First-principles data

formula & space group & system & functional & remark & energy of substitution [eV] \\
\hline
SnPtO4 & P2/m & Bi substituting for Sn, 1 in 4 & r²SCAN & - & 2.92 \\
c-BP & - & Cl on the P site, 1 in every 27 substituted & r²SCAN & - & 4.96 \\
B1 TaC & - & Zn on the Ta site, 1 in every 27 substituted & r2SCAN+SOC & - & 3.36 \\
PoSbI & C2/m & Si substituting for Sb, 1 in 12 & r2SCAN+D3(BJ)+SOC & doubtful: it includes the strain energy of another functional's geometry & 1.18 \\
Ba$_{3}$In$_{2}$O$_{5}$Se & P4/mmm, tetragonal & Bi on the Se site, 1 in every 4 substituted & HSE & doubtful: it includes the strain energy of another functional's geometry & 3.30 \\
Hf$_{6}$FeTe$_{2}$ & P31m, trigonal & Cl on the Te site, 1 in every 6 substituted & LDA & doubtful: it includes the strain energy of another functional's geometry & 0.69 \\
M'-YTaO$_{4}$ & P2/c, monoclinic & Ir on the Y site, 1 in every 4 substituted & r²SCAN & - & 9.95 \\
Zr4Nb2C3N3 & C2/m & Bi substituting for Zr, 1 in 12 & vdW-DF3-opt1 & doubtful: it includes the strain energy of another functional's geometry & 7.42 \\
La2AgAl7 & P4mm & Pb substituting for Al (site 4 of 5), 1 in 28 & LDA & doubtful: it includes the strain energy of another functional's geometry & 1.05 \\
MnGe$_{2}$ & I4/mcm, tetragonal & Zn on the Mn site, 1 in every 8 substituted & r2SCAN+rVV10 & doubtful: it includes the strain energy of another functional's geometry & 0.87 \\
HfZrN & P3m1 & F substituting for N, 1 in 9 & HSE & doubtful: it includes the strain energy of another functional's geometry & 0.22 \\
Pd$_{8}$InGa$_{2}$ & Immm, orthorhombic & Ni on the Pd site (next to 2 Ga, 2 In and 7 Pd), 1 in every 24 substituted & r²SCAN & - & 0.85 \\
Ge13Si & R3 & P substituting for Ge (site 5 of 5), 1 in 52 & MACE-MPA-0 (machine-learned potential) & - & 0.00 \\
reidite (ZrSiO$_{4}$) & - & S on the O site, 1 in every 16 substituted & SevenNet-l3i5 (machine-learned potential) & - & 5.20 \\
Sc$_{2}$VAlO$_{6}$ & R3, rhombohedral & Si on the Al site, 1 in every 4 substituted & HSE & doubtful: the run may have ended in a false, metastable or unconverged electronic or spin state & 2.28 \\
Ga$_{7}$PAs$_{2}$Sb$_{4}$ & Cm, monoclinic & S on the As site (site 2 of 2), 1 in every 6 substituted & GGA-PBEsol & doubtful & 0.00 \\